DFT results

Calculations on a silicon–niobium defect pair (SiZr–NbZr) in monoclinic ZrO2 (P21/c, no. 14) (charge -1, spin 1, about C1 symmetry, nucleus: O with 3 Zr at 2.15 to 2.22 Å and 1 Nb at 2.30 Å, 2.3 Å from the atom with the most spin) with r²SCAN on HSE06 geometries (remark: in a test radical the isotropic part was over 25% off the all-electron value) yield an isotropic hyperfine parameter a for ¹⁷O of -0.66 MHz and an anisotropic ¹⁷O hyperfine coupling constant b (A∥ = a + 2b) of 0.84 MHz.
With HSE06 hybrid DFT, we obtain for a hafnium–gallium defect pair (HfAl–GaAl) in theta-Al2O3 (charge 0, spin 1/2, on the Al site with 4 O at a mean 1.77 Å and the Al site with 6 O at a mean 1.93 Å, about C1 symmetry, nucleus: O with 2 Al at 1.77 to 1.83 Å and 1 Hf at 2.03 Å, 2.03 Å from the atom with the most spin) (remark: this charge is never the stable one) an isotropic hyperfine parameter a for ¹⁷O of -27.2 MHz, an anisotropic ¹⁷O hyperfine coupling constant b (A∥ = a + 2b) of -7.12 MHz, a ¹⁷O NQCC of -1.50 MHz, an asymmetry parameter η of 0.38, an integrated spin magnetization in the atom's Voronoi volume of 0.068 electrons and a site-projected net spin of s character (PAW sphere) of 0.003 electrons.
With r²SCAN on HSE06 geometries, we obtain for Sr on Hf's site next to a vacancy of O in monoclinic HfO2 (P21/c) (charge -1, spin 1/2, on the O site with 3 Hf at a mean 2.08 Å, about C1 symmetry, nucleus: O with 4 Hf at 2.15 to 2.29 Å, 2.15 Å from the atom with the most spin) (remark: in a test radical the isotropic part was over 25% off the all-electron value) an isotropic hyperfine parameter a for ¹⁷O of -25.3 MHz and an anisotropic ¹⁷O hyperfine coupling constant b (A∥ = a + 2b) of -2.39 MHz.
With PBEsol on HSE06 geometries, we obtain for Li on Zn's site next to interstitial F in InGaZnO4 (P2/m) (Ga and Zn ordered in rows, charge +1, spin 3/2, about C1 symmetry, nucleus: O with 2 Ga at 1.83 to 2.05 Å and 1 Zn at 2.21 Å, with the most spin) an isotropic hyperfine parameter a for ¹⁷O of -9.26 MHz, an anisotropic ¹⁷O hyperfine coupling constant b (A∥ = a + 2b) of -24.4 MHz, a ¹⁷O NQCC of -5.99 MHz and an integrated spin magnetization in the atom's Voronoi volume of 0.479 electrons.
With HSE06 hybrid DFT, we obtain for a hafnium–hafnium defect pair (HfGe–HfGe) in α-quartz GeO2 (P3121, no. 152) (charge +1, spin 1/2, about C1 symmetry, nucleus: O with 1 Ge at 1.74 Å and 1 Hf at 1.94 Å, 2.54 Å from the atom with the most spin) (remark: a lower, rearranged state exists) an isotropic hyperfine parameter a for ¹⁷O of -21.5 MHz, an anisotropic ¹⁷O hyperfine coupling constant b (A∥ = a + 2b) of -16.9 MHz, a ¹⁷O NQCC of -4.61 MHz, an asymmetry parameter η of 0.23, an integrated spin magnetization in the atom's Voronoi volume of 0.096 electrons and a site-projected net spin of s character (PAW sphere) of 0.003 electrons.
With PBEsol on HSE06 geometries, we obtain for a sulfur substitutional on oxygen (SO) in ordered Hf0.5Zr0.5O2 (Pc, no. 7) (polar orthorhombic phase, Hf and Zr in alternate (001) planes, charge +1, spin 1/2, on the O site with 2 Hf and 1 Zr at a mean 2.11 Å, about C1 symmetry, nucleus: O with 2 Hf at 2.15 to 2.25 Å and 2 Zr at 2.18 to 2.23 Å, 2.88 Å from the atom with the most spin) (remark: this charge is never the stable one) an isotropic hyperfine parameter a for ¹⁷O of -4.59 MHz, an anisotropic ¹⁷O hyperfine coupling constant b (A∥ = a + 2b) of -3.18 MHz, a ¹⁷O NQCC of -1.56 MHz and an integrated spin magnetization in the atom's Voronoi volume of 0.020 electrons.
With r²SCAN on HSE06 geometries, we obtain for a vacancy–gallium defect pair (VO–GaMg) in MgO (charge 0, spin 1/2, about C4v symmetry, nucleus: O with 5 Mg at 2.09 to 2.10 Å and 1 Ga at 2.34 Å, 2.34 Å from the atom with the most spin) (remark: in a test radical the isotropic part was over 25% off the all-electron value) an isotropic hyperfine parameter a for ¹⁷O of -60.6 MHz and an anisotropic ¹⁷O hyperfine coupling constant b (A∥ = a + 2b) of -6.18 MHz.
With HSE06 hybrid DFT, we obtain for a zirconium–arsenic defect pair (ZrSi–AsSi) in α-quartz SiO2 (P3221, no. 154) (charge 0, spin 1/2, about C1 symmetry, nucleus: O with 1 Si at 1.63 Å, 1 As at 1.86 Å and 1 Zr at 2.84 Å, 1.86 Å from the atom with the most spin) (remark: this charge is never the stable one) an isotropic hyperfine parameter a for ¹⁷O of -124 MHz, an anisotropic ¹⁷O hyperfine coupling constant b (A∥ = a + 2b) of -38.7 MHz, a ¹⁷O NQCC of -5.78 MHz, an asymmetry parameter η of 0.75, an integrated spin magnetization in the atom's Voronoi volume of 0.225 electrons and a site-projected net spin of s character (PAW sphere) of 0.015 electrons.
With DD-PBE0 on HSE06 geometries, we obtain for a hydrogen–hafnium defect pair (H_i–Hf_Y) in cubic Y2O3 (charge -1, spin 1/2, on the Y site with 6 O at a mean 2.28 Å, about C1 symmetry, nucleus: O with 4 Y at 2.21 to 2.30 Å, 2.25 Å from the atom with the most spin) an isotropic hyperfine parameter a for ¹⁷O of -15.0 MHz, an anisotropic ¹⁷O hyperfine coupling constant b (A∥ = a + 2b) of -3.49 MHz and an integrated spin magnetization in the atom's Voronoi volume of 0.065 electrons.
With HSE06 hybrid DFT, we obtain for Al on Ga's site next to Mg on Ga's site in beta-Ga2O3 (C2/m) (charge +1, spin 1, on the Ga site with 6 O at a mean 2.00 Å and the Ga site with 6 O at a mean 2.00 Å, about C1 symmetry, nucleus: O with 1 Ga at 1.93 Å, 1 Al at 2.00 Å and 1 Mg at 2.16 Å, 3.23 Å from the atom with the most spin) an isotropic hyperfine parameter a for ¹⁷O of -26.4 MHz, an anisotropic ¹⁷O hyperfine coupling constant b (A∥ = a + 2b) of -63.8 MHz, a ¹⁷O NQCC of -13.8 MHz, an asymmetry parameter η of 0.44, an integrated spin magnetization in the atom's Voronoi volume of 0.857 electrons and a site-projected net spin of s character (PAW sphere) of 0.013 electrons.
With DD-PBE0 on HSE06 geometries, we obtain for a chromium substitutional on titanium (CrTi) in anatase TiO2 (I41/amd, no. 141) (charge +1, spin 1/2, about Cs symmetry, nucleus: O with 3 Ti at 1.92 to 2.00 Å, 4.1 Å from the atom with the most spin, mean of 2 alike) an isotropic hyperfine parameter a for ¹⁷O of 0.47 MHz, an anisotropic ¹⁷O hyperfine coupling constant b (A∥ = a + 2b) of 0.36 MHz, a ¹⁷O NQCC of -1.13 MHz and an integrated spin magnetization in the atom's Voronoi volume of -0.003 electrons.
With DD-PBE0 on HSE06 geometries, we obtain for an iridium substitutional on titanium (IrTi) in tetragonal SrTiO3 (I4/mcm, no. 140) (charge 0, spin 1/2, about C1 symmetry, nucleus: O with 2 Ti at 1.88 to 2.03 Å and 2 Sr at 2.67 to 2.69 Å, 4.44 Å from the atom with the most spin) (remark: some of the distortion may be the host's own) an isotropic hyperfine parameter a for ¹⁷O of -0.82 MHz, an anisotropic ¹⁷O hyperfine coupling constant b (A∥ = a + 2b) of -1.34 MHz, a ¹⁷O NQCC of -0.87 MHz and an integrated spin magnetization in the atom's Voronoi volume of 0.008 electrons.